WLiO3 [P-1] by DFT-r2SCAN -> magnetic moment 0.00 μB/atom
(11-20) TaBa2TlO6 surface [R-3] by DFT-r2SCAN -> ionization potential 6.00 eV
Pt3Si [P4/nmm] by DFT-PBEsol -> magnetic moment 0.00 μB/atom
Cs11Sb3O13 [P1], compare: mixture by RPBE -> volume in RPBE 33.41 Å³ per atom, formation energy in RPBE -1.350 eV per atom
Sc2Se2S [C2/m] by DFT-r2SCAN -> density 4.01 g/cm³, energy above competing phases 8 meV/atom, cohesive energy 5.25 eV/atom
Hf2ThO6 [P2_1/c] by r2SCAN, of the electrons alone, at long wavelengths -> birefringence 0.090, refractive index 2.131
(001) Pd3NbTe surface [Pmmn] by DFT-r2SCAN (remark: on (001), nearest to Te) -> barrier to splitting adsorbed H2S in r2SCAN 2.16 eV, barrier to splitting gaseous H2S in r2SCAN 2.07 eV, transition-state energy for splitting H2S in r2SCAN 2.07 eV
Zn3Ni [P6_3cm] by DFT-r2SCAN -> volume 13.4 Å³/atom